Simulation summary

hydroxylated wurtzite ZnO(0001), with 5.6 bridging OH per nm², surface Zn atom (bonded to 4 O; 1.3 Å below the adsorbate-free surface's top heavy atom; one of 2 alike) beside intact adsorbed CO2, coverage 0.92 per nm²
functional: HSE06 ΔSCF on r2SCAN+rVV10 geometries
remark: the slab has an unscreened polarization field; the slab's own field lowers the top's lines by roughly 0.2 eV against the substrate's; its calibration, in a metal, may not carry over; a bond of the surface opens
Zn 2p3/2 core-level binding energy (CLBE, from the surface's pre-adsorption vacuum level, aligned to one measured peak): 1024.57 eV